Computed values

DFT (r2SCAN) gives a film with its surfaces parallel to the (111) planes of chromium (≈7-Å-thick layer) an electronic density of states near the Fermi level (within about 0.2 eV) of 0.840 states/eV per atom.
DFT (LDA) predicts that a (001)-oriented α-molybdenum disilicide surface (thickness t = 7.8 Å) has an electronic density of states near the Fermi level (within about 0.2 eV) of 0.472 states/eV per atom.
DFT (LDA) predicts that a (110)-oriented GaRhLi₂ surface (No. 216) (thickness t = 8.4 Å) has an electronic density of states near the Fermi level (within about 0.2 eV) of 0.436 states/eV per atom.
optB88-vdW gives the (110) surface of Nb2WCrN2 (P4mm) (6.5 Å film) (remark: doubtful) an electronic density of states near the Fermi level (within about 0.2 eV) of 0.593 states/eV per atom.
DFT (r2SCAN) predicts that molybdenum mononitride (No. 194) has an electronic density of states near the Fermi level (within about 0.2 eV) of 0.362 states/eV per atom.
DFT-PBEsol gives the (001) surface of Ta (Im-3m) (21.3 Å film) an electronic density of states near the Fermi level (within about 0.2 eV) of 1.117 states/eV per atom.
DFT-PBE predicts that Mo₂WNb₂ (No. 42) has an electronic density of states near the Fermi level (within about 0.2 eV) of 0.568 states/eV per atom.
r2SCAN+rVV10 gives a (101̄0)-oriented CdI2-type palladium ditelluride surface (thickness t = 14.0 Å) an electronic density of states near the Fermi level (within about 0.2 eV) of 0.312 states/eV per atom.
DFT (r2SCAN) gives a (010)-oriented Mo₂WC₃ surface (No. 8) (thickness t = 8.7 Å) an electronic density of states near the Fermi level (within about 0.2 eV) of 0.391 states/eV per atom.
DFT-PBEsol predicts that the (001) surface of ReTe2 (Pa-3) (13.1 Å film) has an electronic density of states near the Fermi level (within about 0.2 eV) of 0.619 states/eV per atom.
DFT-PBEsol gives Co₃IrRu (No. 107) an electronic density of states near the Fermi level (within about 0.2 eV) of 1.264 states/eV per atom, a spin polarization near E_F of -23.52 % and a highest spin moment of any atom of 1.672 μB.
rev-vdW-DF2 gives a film with its surfaces parallel to the (001) planes of nickel monosilicide (≈8-Å-thick layer) an electronic density of states near the Fermi level (within about 0.2 eV) of 0.478 states/eV per atom.
DFT-PBEsol gives a (111) film of YIn3 (about 10 Å thick, with Tl for the outermost In) (remark: doubtful) an electronic density of states near the Fermi level (within about 0.2 eV) of 0.548 states/eV per atom.
DFT-PBE gives a film with its surfaces parallel to the (101̄0) planes of Mo₃TaN₄ (about 7 Å thick, with phosphorus in place of the outermost nitrogen) an electronic density of states near the Fermi level (within about 0.2 eV) of 0.661 states/eV per atom.
DFT-PBEsol gives a (110)-oriented GaLiAu surface (No. 216) (thickness t = 19.1 Å) an electronic density of states near the Fermi level (within about 0.2 eV) of 0.388 states/eV per atom.
DFT (LDA) gives a (110)-oriented indium surface (No. 229) (thickness t = 7.9 Å) an electronic density of states near the Fermi level (within about 0.2 eV) of 0.510 states/eV per atom.
DFT (r2SCAN) predicts that a film with its surfaces parallel to the (001) planes of NiTiSi₂ (thickness: approx. 10 Å, indexing: ordered cell) has an electronic density of states near the Fermi level (within about 0.2 eV) of 0.569 states/eV per atom.
DFT-PBE predicts that a (010)-oriented NiFeB₂ surface (No. 31) (thickness t = 15.3 Å) (remark: doubtful) has an electronic density of states near the Fermi level (within about 0.2 eV) of 0.519 states/eV per atom.
DFT-PBEsol predicts that a film with its surfaces parallel to the (111) planes of iron (about 8 Å thick, with ruthenium in place of the outermost iron) has an electronic density of states near the Fermi level (within about 0.2 eV) of 1.190 states/eV per atom, a spin polarization near E_F of 7.44 % and a highest spin moment of any atom of 1.291 μB.
optB88-vdW predicts that a film with its surfaces parallel to the (111) planes of diiridium phosphide (≈10-Å-thick layer) has an electronic density of states near the Fermi level (within about 0.2 eV) of 0.334 states/eV per atom.
DFT (r2SCAN) predicts that a (110)-oriented tungsten surface (thickness t = 17.9 Å) has an electronic density of states near the Fermi level (within about 0.2 eV) of 0.540 states/eV per atom.
DFT-PBE predicts that a (110)-oriented Al₂CoRu surface (No. 123) (thickness t = 10.3 Å) has an electronic density of states near the Fermi level (within about 0.2 eV) of 0.809 states/eV per atom.
DFT-PBE gives a (110)-oriented InYN₂ surface (No. 123) (thickness t = 9.5 Å) (remark: doubtful) an electronic density of states near the Fermi level (within about 0.2 eV) of 0.053 states/eV per atom.
DFT-PBEsol predicts that a (100)-oriented NiPtGe surface (No. 119) (thickness t = 7.7 Å) has an electronic density of states near the Fermi level (within about 0.2 eV) of 0.736 states/eV per atom.
DFT-PBE predicts that the (0001) surface of Pt2Si3 (P63/mmc) (6.1 Å film) (remark: doubtful) has an electronic density of states near the Fermi level (within about 0.2 eV) of 0.364 states/eV per atom.
DFT-PBEsol gives a (111)-oriented Ga₃Li surface (No. 221) (thickness t = 4.6 Å) (remark: doubtful) an electronic density of states near the Fermi level (within about 0.2 eV) of 0.384 states/eV per atom.
DFT-PBEsol predicts that a (112̄0)-oriented CV₂ surface (No. 164) (thickness t = 7.2 Å) has an electronic density of states near the Fermi level (within about 0.2 eV) of 0.658 states/eV per atom, a spin polarization near E_F of 16.70 % and a highest spin moment of any atom of 0.520 μB.
PBE+D3(BJ) predicts that a sheet of 3R-NbSe2 (R3m) (4 layers) (remark: doubtful: the k-mesh, or the interpolation on it, may be too coarse) has an electronic density of states near the Fermi level (within about 0.2 eV) of 0.872 states/eV per atom.
DFT (r2SCAN) predicts that a (010)-oriented ordered Zr₀.₂₅Ti₁.₇₅N surface (No. 38) (thickness t = 3.5 Å) has an electronic density of states near the Fermi level (within about 0.2 eV) of 0.835 states/eV per atom.
DFT-PBEsol gives a (101̄1)-oriented rhenium surface (No. 194) (thickness t = 8.7 Å) an electronic density of states near the Fermi level (within about 0.2 eV) of 0.772 states/eV per atom.
DFT-PBEsol gives a (001)-oriented NaCl-type lanthanum monosulfide surface (thickness t = 14.5 Å) an electronic density of states near the Fermi level (within about 0.2 eV) of 0.440 states/eV per atom.
DFT-PBE gives a (110)-oriented Heusler SnNi₂Li surface (thickness t = 10.6 Å) an electronic density of states near the Fermi level (within about 0.2 eV) of 0.666 states/eV per atom.